Calculated properties

Q: What does r2SCAN+U+rVV10 give for Tl3In3VBr8 in R-3m?
A: The distance between the nearest vanadium and bromine atoms is 2.70 Å, the distance between the nearest indium and bromine atoms is 3.24 Å and the distance between the nearest thallium and bromine atoms is 3.26 Å.

Q: What does r2SCAN+rVV10 give for Ag2CdGeTe3Se in Cm?
A: The distance between the nearest germanium and selenium atoms is 2.40 Å, the distance between the nearest germanium and tellurium atoms is 2.60 Å, the distance between the nearest silver and selenium atoms is 2.61 Å and the distance between the nearest cadmium and selenium atoms is 2.72 Å.

Q: What does DFT-r2SCAN give for the Sc-Pd-Zn-In compound Sc2Pd4ZnIn in R-3m?
A: The distance between the nearest palladium and zinc atoms is 2.69 Å, the distance between the nearest scandium and palladium atoms is 2.70 Å and the distance between the nearest palladium and indium atoms is 2.82 Å.

Task: estimate the DFT-r2SCAN result for the titanium platinum nitride Ti2PtN in R-3m.
Answer: distance between the nearest titanium and nitrogen atoms 2.07 Å and distance between the nearest titanium and platinum atoms 2.77 Å

Task: estimate the DFT-r2SCAN result for Cs3PuO4(OH)2·H2O in P21/c.
Answer: distance between the nearest oxygen and hydrogen atoms 0.97 Å, distance between the nearest plutonium and oxygen atoms 1.87 Å and distance between the nearest cesium and oxygen atoms 3.01 Å

Q: What does r2SCAN+rVV10 give for Cs2Rb2OI2 in I4/mmm?
A: The distance between the nearest cesium and oxygen atoms is 2.76 Å, the distance between the nearest rubidium and oxygen atoms is 2.80 Å and the distance between the nearest rubidium and iodine atoms is 3.78 Å.

Task: estimate the r2SCAN+rVV10 result for Bi2SbTe in R-3m.
Answer: distance between the nearest bismuth and antimony atoms 3.14 Å and distance between the nearest bismuth and tellurium atoms 3.23 Å

Task: estimate the DFT-r2SCAN result for the lithium ruthenium oxide Li6Ru2O7 in P-1.
Answer: distance between the nearest lithium and oxygen atoms 1.91 Å and distance between the nearest ruthenium and oxygen atoms 1.95 Å

Task: estimate the DFT-r2SCAN result for the Sr-Pt-Al compound Sr2Pt4Al5 in Fmmm.
Answer: distance between the nearest platinum and aluminum atoms 2.42 Å and distance between the nearest strontium and platinum atoms 3.37 Å

Q: What does DFT-r2SCAN give for the nickel aluminum arsenide Ni6AlAs in P4/mmm?
A: The distance between the nearest nickel and aluminum atoms is 2.49 Å, the shortest Ni–Ni distance is 2.49 Å and the distance between the nearest nickel and arsenic atoms is 2.50 Å.

Q: What does DFT-r2SCAN give for SrCa3La2Sb2O12 in P1?
A: The distance between the nearest antimony and oxygen atoms is 1.98 Å, the distance between the nearest calcium and oxygen atoms is 2.27 Å, the distance between the nearest lanthanum and oxygen atoms is 2.39 Å and the distance between the nearest strontium and oxygen atoms is 2.49 Å.

Task: estimate the DFT-r2SCAN result for Ti4CN in P2/m.
Answer: distance between the nearest titanium and nitrogen atoms 2.09 Å and distance between the nearest titanium and carbon atoms 2.10 Å